DFT results

Lu2Ir3Si5 (Ibam, no. 72), structure optimized with r2SCAN, axes chosen so that b > a > c / PBEsol + Boltzmann transport with a constant mean free path (remark: the same calculation in r2SCAN missed its lab check) / ordinary weak-field Hall coefficient at 295 K (negative if electron-like) (field along a): 8.73 ×10⁻¹⁰ m³/C / ordinary weak-field Hall coefficient at 295 K (negative if electron-like) (field along b): -0.447 ×10⁻¹⁰ m³/C / ordinary weak-field Hall coefficient at 295 K (negative if electron-like) (field along c): 3.91 ×10⁻¹⁰ m³/C / ordinary weak-field Hall coefficient at 295 K (negative if electron-like) (averaged over directions): 4.06 ×10⁻¹⁰ m³/C
ScIr3B (Pm-3m, no. 221), r²SCAN geometry / r²SCAN + Boltzmann transport with a constant relaxation time (remark: this method missed its lab check on Hall coefficients for a constant mean free path) / ordinary weak-field Hall coefficient at 295 K (negative if electron-like): 0.132 ×10⁻¹⁰ m³/C
LiPd (P-6m2, no. 187), r²SCAN geometry / r²SCAN + Boltzmann transport with a constant mean free path (remark: this method missed its lab check; so anisotropic that a polycrystal's value can lie far from the mean) / ordinary weak-field Hall coefficient at 295 K (negative if electron-like) (field along a): -2.33 ×10⁻¹⁰ m³/C / ordinary weak-field Hall coefficient at 295 K (negative if electron-like) (field along c): -0.565 ×10⁻¹⁰ m³/C / ordinary weak-field Hall coefficient at 295 K (negative if electron-like) (averaged over directions): -1.74 ×10⁻¹⁰ m³/C
BiReO4 (Cmcm, no. 63), r2SCAN cell and atomic positions, with b > c > a / r²SCAN + SOC + Boltzmann transport with a constant mean free path (remark: the same calculation in r2SCAN missed its lab check; the mean Hall coefficient's sign depends on the scattering that is assumed; so anisotropic that a polycrystal's value can lie far from the mean; numerically unsure, as it hardly conducts in one direction) / ordinary weak-field Hall coefficient at 295 K (negative if electron-like) (field along a): 14.9 ×10⁻¹⁰ m³/C / ordinary weak-field Hall coefficient at 295 K (negative if electron-like) (field along b): 0.061 ×10⁻¹⁰ m³/C / ordinary weak-field Hall coefficient at 295 K (negative if electron-like) (field along c): -3.60 ×10⁻¹⁰ m³/C / ordinary weak-field Hall coefficient at 295 K (negative if electron-like) (averaged over directions): 3.78 ×10⁻¹⁰ m³/C